* amorphous InGaZnO_x (In/Ga/Zn molar ratio 1/4/1), O atom (bonded to 1 In, 2 Ga and 1 Zn; 2.37 Å from the defect) at an O vacancy (charge +2; the missing O was bonded to 1 In, 2 Ga and 1 Zn; nearest metals Ga at 1.9 Å, Zn at 2.2 Å, In at 2.3 Å, Ga at 2.4 Å and Ga at 3.5 Å): r2SCAN (remark: not checked against measurements; a learned potential made the glass; includes a lasting rearrangement of the glass; without the cell's charged background, about 0.2 eV higher per unit of positive charge; with the core hole its sign may differ) initial-state O 1s binding-energy shift (relative to its element's mean in the defect-free film) 0.75 eV, initial-state O 1s binding-energy shift (relative to the same atom without the defect) 0.28 eV
* Ga-Zn-O in the amorphous phase (Ga:Zn at. ratio 2:1), O atom (bonded to 2 Ga and 1 Zn; 3.51 Å from the defect) at interstitial H (charge -1; as H on metal; nearest metals Ga at 1.6 Å, Ga at 3.3 Å, Ga at 3.4 Å, Ga at 3.5 Å and Ga at 3.5 Å): r2SCAN (remark: not checked against measurements; a learned potential made the glass; usually not the lowest form at this charge; without the cell's charged background, about 0.2 eV higher per unit of positive charge; with the core hole its sign may differ) initial-state O 1s binding-energy shift (relative to its element's mean in the defect-free film) -0.31 eV, initial-state O 1s binding-energy shift (relative to the same atom without the defect) 0.02 eV
* amorphous InGaZnO_x (In/Ga/Zn molar ratio 2/3/1), O atom (bonded to 1 In, 1 Ga and 2 Zn; 2.94 Å from the defect) at an O vacancy holding one H (charge -1; as H on metal; the missing O was bonded to 1 In, 2 Ga and 1 Zn; nearest metals In at 1.6 Å, Ga at 2.0 Å, Ga at 2.1 Å, Zn at 2.7 Å and Ga at 3.5 Å): r2SCAN (remark: not checked against measurements; a learned potential made the glass; it may ionize in a larger cell; metals trap two of the electrons, and in HSE06 such forms are almost never as stable as charge +1; without the cell's charged background, about 0.2 eV higher per unit of positive charge; with the core hole its sign may differ) initial-state O 1s binding-energy shift (relative to its element's mean in the defect-free film) -0.23 eV, initial-state O 1s binding-energy shift (relative to the same atom without the defect) -0.10 eV
* amorphous In-Ga oxide (In:Ga = 1:5), O atom (neighbours Ga at 1.85 Å (which has 4 O), Ga at 1.90 Å (5 O), In at 2.10 Å (6 O); 2.37 Å from the defect) at an O vacancy (charge +2; the missing O was bonded to 1 In and 2 Ga; nearest metals In at 2.3 Å, Ga at 2.5 Å, Ga at 2.9 Å, Ga at 3.1 Å and Ga at 3.3 Å): r2SCAN (remark: not checked against measurements; a learned potential made the glass; includes a lasting rearrangement of the glass; without the cell's charged background, about 0.2 eV higher per unit of positive charge; with the core hole its sign may differ) initial-state O 1s binding-energy shift (relative to its element's mean in the defect-free film) -0.10 eV, initial-state O 1s binding-energy shift (relative to the same atom without the defect) -0.91 eV
* Ga-Zn-O in the amorphous phase (Ga:Zn at. ratio 1:5), O atom (neighbours Ga at 1.84 Å (which has 4 O), Zn at 1.91 Å (3 O), Zn at 1.99 Å (4 O); 3.03 Å from the defect) at an O vacancy (charge +2; the missing O was bonded to 1 Ga and 3 Zn; nearest metals Zn at 2.3 Å, Zn at 2.4 Å, Zn at 2.5 Å, Ga at 3.1 Å and Zn at 3.4 Å): r2SCAN (remark: not checked against measurements; a learned potential made the glass; includes a lasting rearrangement of the glass; without the cell's charged background, about 0.2 eV higher per unit of positive charge; with the core hole its sign may differ) initial-state O 1s binding-energy shift (relative to its element's mean in the defect-free film) 0.53 eV, initial-state O 1s binding-energy shift (relative to the same atom without the defect) 0.85 eV
* amorphous InGaZnO_x (In/Ga/Zn molar ratio 10/1/1), O atom (bonded to 3 In; 2.53 Å from the defect) at interstitial H (charge -1; as H on metal; nearest metals In at 1.7 Å, In at 2.0 Å, In at 3.1 Å, In at 3.5 Å and Ga at 3.7 Å): r2SCAN (remark: not checked against measurements; a learned potential made the glass; usually not the lowest form at this charge; without the cell's charged background, about 0.2 eV higher per unit of positive charge; with the core hole its sign may differ) initial-state O 1s binding-energy shift (relative to its element's mean in the defect-free film) -0.74 eV, initial-state O 1s binding-energy shift (relative to the same atom without the defect) -0.23 eV
* In-Ga-O in the amorphous phase (In:Ga at. ratio 2:1), O atom (bonded to 2 In and 1 Ga; 3.80 Å from the defect) at interstitial H (charge -1; as H on metal; nearest metals In at 1.8 Å, In at 2.0 Å, Ga at 2.7 Å, In at 3.5 Å and In at 3.6 Å): r2SCAN (remark: not checked against measurements; a learned potential made the glass; usually not the lowest form at this charge; includes a lasting rearrangement of the glass; without the cell's charged background, about 0.2 eV higher per unit of positive charge; with the core hole its sign may differ) initial-state O 1s binding-energy shift (relative to its element's mean in the defect-free film) -0.31 eV, initial-state O 1s binding-energy shift (relative to the same atom without the defect) 0.07 eV
* amorphous InGaZnO_x (In/Ga/Zn molar ratio 5/1/3), O atom (bonded to 1 Ga and 3 Zn; 2.84 Å from the defect) at an O vacancy (charge +2; the missing O was bonded to 2 In and 2 Zn; nearest metals In at 2.1 Å, Zn at 2.4 Å, In at 2.5 Å, Zn at 2.7 Å and Zn at 2.9 Å): r2SCAN (remark: not checked against measurements; a learned potential made the glass; includes a lasting rearrangement of the glass; without the cell's charged background, about 0.2 eV higher per unit of positive charge; with the core hole its sign may differ) initial-state O 1s binding-energy shift (relative to its element's mean in the defect-free film) -0.22 eV, initial-state O 1s binding-energy shift (relative to the same atom without the defect) -0.23 eV